Calculated properties

crystal & space group & system & theory & remark & result \\
\hline
slab model of the tetragonal HfO$_{2}$ (101) surface (P42/nmc, free-standing, 5 cation layers) & - & indexed on a 3.6 × 3.6 × 5.2 Å cell, with 2 × (O replaced by 2 F) on each face per 45 Å² cell & r2SCAN+rVV10 & not checked against measurements; it may have no barrier to the lower form; only metastable & diagonal component of the surface stress tensor along the 7.13 Å cell edge (tension positive) 1.05 N/m; surface stress component perpendicular to the 7.13 Å axis (positive in tension) 3.56 N/m; absolute value of the shear surface stress τ$_{xy}$ with x parallel to the 7.13 Å lattice vector 0.12 N/m \\
Si2N2O & Cmc21 & Fe on Si's site, charge -1, spin 5/2, about C1 symmetry, nucleus: N with 2 Si at 1.67 to 1.68 Å and 1 Fe at 1.90 Å, 1.9 Å from the atom with the most spin & DD-PBE0 on HSE06 geometries & - & isotropic hyperfine parameter A$_{iso}$ of ¹⁴N 5.19 MHz; dipolar hyperfine coupling T of ¹⁴N (A∥ = A$_{iso}$ + 2T) 0.81 MHz; ¹⁴N nuclear quadrupole coupling constant -1.34 MHz; Voronoi atomic spin population ρ 0.147 electrons \\
gaseous CdF2 & - & name: cadmium difluoride & PBE0-D3(BJ)//ωB97X-D3(BJ) & not checked against measurements & adiabatic IE 12.79 eV; vertical electron affinity (VEA) 0.70 eV; adiabatic electron affinity EA_ad 1.37 eV; anion VDE 2.53 eV \\
IrSi & Pnma & C trapped at a vacancy of Ir & PBEsol on rescaled r2SCAN geometries & not checked against measurements & log₁₀(N$_{vac}$/N$_{host}$) for a trapped C fraction of 0.5 at T = 100 °C -7.4; log₁₀(N$_{vac}$/N$_{host}$) for a trapped C fraction of 0.5 at T = 400 °C -4.2; log₁₀(N$_{vac}$/N$_{host}$) for a trapped C fraction of 0.5 at T = 800 °C -2.7 \\
amorphous multicomponent oxide with In, Ga and Zn cations in a mole ratio of 2:1:1 & - & hydroxyl's H at interstitial H (charge -1; with two electrons trapped on metals) & LAK on r2SCAN geometries & such values missed their lab check, which had only other elements; a learned potential made the glass; most sites may ionize in a larger cell; some sites aren't minima in HSE06; most sites include a lasting rearrangement of the glass; most sites are probably less stable than at charge +1 & mean abs(C_Q) for ²H over the 4 sites whose O is coordinated to 1 In + 1 Ga 0.216 MHz; size of the quadrupole coupling C_Q of ²H (mean over the 3 sites where its O is bonded to 1 In, 1 Ga and 1 Zn) 0.263 MHz; mean abs(C_Q) for ²H over the 3 sites whose O is coordinated to 1 In + 2 Zn 0.189 MHz \\
a shorted capacitor of tetragonal (P4mm) BaTiO3 (001) between LaO-ended LaNiO3(001) electrodes & - & 17 cation planes thick, ending in TiO2, cubic perovskite LaNiO3 strained to fit the film, abrupt single-domain model, planes counted from the interface that the polarization points away from & r2SCAN+rVV10 & not checked against measurements & out-of-plane polar off-centering of cations relative to anions in cation plane 7 0.08 Å; out-of-plane polar off-centering of cations relative to anions in cation plane 8 0.06 Å; out-of-plane polar off-centering of cations relative to anions in cation plane 9 0.08 Å; out-of-plane polar off-centering of cations relative to anions in cation plane 10 0.06 Å; out-of-plane polar off-centering of cations relative to anions in cation plane 11 0.08 Å; out-of-plane polar off-centering of cations relative to anions in cation plane 12 0.06 Å \\
F⁻-induced Si–N bond scission in the SiCN model cluster Si(NH$_{2}$)$_{3}$-NHCH$_{3}$ in water & - & 3 further explicit waters, etchant at 1 mol/L, associative path & B3LYP-D4/C-PCM & this method missed its lab check; ωB97M-V's Si-N barriers are far below those from measured etch rates & free-energy increase ΔG at 25 °C between the two states identified by ωB97M-V as setting the barrier 80.5 kJ mol⁻¹ \\
NO(ads) on Pt(111) & - & 1.29 nm² cell & rev-vdW-DF2 & - & Φ(θ = 12.4 nm⁻²) 5.73 eV; q$_{Bader}$ per adsorbate (average, 12.4 nm⁻²) -0.23 e \\
SiO$_{2}$ on (1$\bar{1}$00)-oriented GaN & - & N atom (bonded to 4 Ga at 1.94 to 1.96 Å; 6.2 Å into the GaN from the interface) in a stack & r2SCAN ΔSCF on HSE06 geometries & atoms' shifts narrowly missed their lab check; one small model of the interface & ΔE$_{B}$(N 1s) referenced to the average line position inside the GaN 0.00 eV \\
gas-phase reaction TeHCl → TeH + Cl & - & - & a collision-limit estimate on ωB97M(2)//PBE0-D3(BJ) & not checked against measurements; spin-orbit coupling is treated only roughly & log10 k$_{∞}$ (s⁻¹), upper bound, 200 °C -11.6; log10 k$_{∞}$ (s⁻¹), upper bound, 300 °C -6.9; log10 k$_{∞}$ (s⁻¹), upper bound, 400 °C -3.6 \\
β-Si$_{3}$N$_{4}$(0001) terminated with 6.0 NH$_{2}$/nm² and 6.0 NH/nm² & - & etch step (*N)2SiF2 + F2(g) → (*N)SiF3 + *NF (F2 breaking the Si-N back bond; once the site has reacted with 1 HF; the site also has a dative bond to *NH2), 1.50 nm² cell & rev-vdW-DF2//r2SCAN+rVV10 & not checked against measurements & reaction energy ΔE$_{r}$ from the isolated reactants to the product -3.10 eV \\
ScNi & Pm$\bar{3}$m, #221 & - & DFT-r2SCAN & not checked against measurements & ρ₀λ figure of merit in the constant-mean-free-path approximation 7.18 ×10⁻¹⁶ Ω m² \\
CO on tetragonal WSi$_{2}$(112) with Si termination & - & - & r2SCAN+rVV10//rev-vdW-DF2 & the same calculation in rev-vdW-DF2 missed its lab check on binding energies & Gibbs adsorption energy within the harmonic approximation at 200 °C and 10 Pa 0.35 eV; Gibbs adsorption energy within the harmonic approximation at 300 °C and 10 Pa 0.58 eV; Gibbs adsorption energy within the harmonic approximation at 400 °C and 10 Pa 0.82 eV \\
N vacancy with added F near the interface of Al2O3 on GaN(0001) & - & 1.5 Å into the GaN from interface 1, the Ga face, (0001), of GaN against Al2O3 & DFT-HSE06 & one site in one model & total spin moment in charge state 0 0.00 Bohr magnetons; nearest-neighbour distance of the F atom (F–Ga), q = 0 1.895 Å; IAO atomic charge of F for the defect in charge state 0 -0.45 e \\
Cu2O(100) with 5.6 bridging OH per nm² (a model of copper's native oxide) versus amorphous SiO2 with 4.1 OH per nm² & - & initial uptake of (1-ethyl-1,4-cyclohexadiene)(ethylbenzene)ruthenium with no inhibitor, precursor at 10 Pa & transition-state theory on optB88-vdW//r2SCAN+rVV10 (no better than guessing on published processes) & r2SCAN+rVV10 missed its lab check on sticking probabilities; first steps on ideal surfaces, not a film's selectivity; one patch of a glass that a learned potential made; the limits are for a further step that takes 1 s or no time; the reference surface relaxed to a lower form; the slab has a lower form; this approach missed its lab check on selectivity; uptake on SiO2 is rough; uptake on oxidised Cu may be too low & lower bound on log10 of the oxidized Cu:SiO$_{2}$ uptake-rate ratio at 150 °C -14.2; lower bound on log10 of the oxidized Cu:SiO$_{2}$ uptake-rate ratio at 250 °C -16.0; lower bound on log10 of the oxidized Cu:SiO$_{2}$ uptake-rate ratio at 350 °C -16.3; upper limit of log10 of the uptake rate on oxidized Cu over that on SiO$_{2}$ at 150 °C -10.2; upper limit of log10 of the uptake rate on oxidized Cu over that on SiO$_{2}$ at 250 °C -5.6; upper limit of log10 of the uptake rate on oxidized Cu over that on SiO$_{2}$ at 350 °C -3.6 \\
WO(N(CH$_{3}$)$_{2}$)* → W(N(CH$_{3}$)$_{2}$)* + O* on W(110) & - & - & harmonic transition-state theory on rev-vdW-DF2 & this method missed its lab check on barriers & log10(k$_{f}$/s⁻¹) at 200 °C 0.7; log10(k$_{f}$/s⁻¹) at 300 °C 2.9; log10(k$_{f}$/s⁻¹) at 400 °C 4.4; lg(k$_{rev}$/s⁻¹) at 300 °C, site-normalised, unit coverages 5.8 \\
zinc blende GaN with Ca on 8.33% of the cation sites and Si on 8.33% of the cation sites & - & stress-free, one quasi-random Ga40Ca4Si4N48 cell & HSE06 on r2SCAN+rVV10 geometries & not checked against measurements & VBO vs. wurtzite phase, anion-site alignment 0.13 eV; shift of the conduction band minimum from its wurtzite-phase value, referenced to the anions -0.11 eV \\
amorphous-state AlOF & - & reaction Al* + 3 F* + 2 Ga(NMe2)3(g) → Al vacancy + AlF(NMe2)2(g) + 2 GaF(NMe2)2(g) at a top Al atom (originally bonded to 4 F and 2 O), in a rebuilt form of the surface, 1.39 nm² cell & rev-vdW-DF2//r2SCAN+rVV10 & r2SCAN+rVV10 missed its lab check on which materials etch; one site of one small amorphous model & overall energy of reaction per atom etched 5.20 eV \\
Ru(CH2CHCHCH)(PhEt) adsorbed on Ru(10-11) & - & PhEt: ethylbenzene & RPBE//rev-vdW-DF2 & the same calculation in rev-vdW-DF2 missed its lab check & E$_{f}$ [reference phases: Ru(s), CH$_{4}$(g), H$_{2}$(g)] 13.18 eV \\
bare Co(0001) & - & surface Co atom (bonded to 9 Co, and to O of the adsorbate; 0.2 Å above the adsorbate-free surface's top heavy atom) beside intact adsorbed iPrOH, coverage 1.19 per nm² & RPBE ΔSCF on r2SCAN+rVV10 geometries & its calibration, in a metal, may not carry over; about the mean of a spin-split line & binding energy of the Co 2p3/2 photoemission line (zero at the Fermi level, calibrated using one measured line) 778.15 eV \\
bare amorphous InGaZnO4 & - & C atom (in CF; bonded to F, and to O and Ga of the surface) of reacted CF2 (split into CF (on Ga and O) and F (on Ga and Zn)), coverage 0.86 per nm² & r2SCAN ΔSCF on r2SCAN+rVV10 geometries & not checked against measurements; one small patch, and a learned potential made the glass; other products may be lower; less sure, as electrons probably drifted into a level that the hole pulls down & ΔE$_{B}$(C 1s) relative to C bound to 2 F in CF$_{2}$(g) -3.16 eV; final-state term of ΔBE(C 1s) vs. gas-phase CF$_{2}$ (reference C bonded to 2 F) -3.86 eV \\
gas-phase reaction SnCl3(OEt) → SnCl3(OH) + C2H4 & - & - & CCSD(T)//PBE0-D3(BJ) & not checked against measurements & ΔH‡_298K for a single step 245.3 kJ mol⁻¹ \\
a-Al$_{2}$O$_{3}$ with a surface OH coverage of 7.2 per nm² & - & reaction O-H* + hexyne → O-(hexyne·H)* (hexyne = 3-hexyne), 1.11 nm² cell, gas at 10 Pa & transition-state theory on rev-vdW-DF2//r2SCAN+rVV10 & this method missed its lab check on sticking probabilities; a lower path may exist; includes a surface proton's move; one patch of a glass that a learned potential made; the product can fall back, so it assumes a further step that takes 1 s; the slab has a lower form & log10(r$_{net}$ / s⁻¹) per site at 150 °C, competing reactions neglected -11.7; log10(r$_{net}$ / s⁻¹) per site at 250 °C, competing reactions neglected -10.4; log10(r$_{net}$ / s⁻¹) per site at 350 °C, competing reactions neglected -11.1; log10(r$_{net}$ / s⁻¹) per site at 450 °C, competing reactions neglected -11.6 \\
TiN & Fm$\bar{3}$m, #225 & freestanding 0.64-nm-thick (100)-oriented thin film, 3 atomic layers, with 5.6 H atoms/nm² adsorbed in an ordered layer on the top face & PBEsol on rescaled r2SCAN geometries & not checked against measurements & hydrogen adsorption energy ΔE$_{ads}$ per adatom (referenced to ½ H$_{2}$, negative if favorable, without zero-point correction) 0.52 eV \\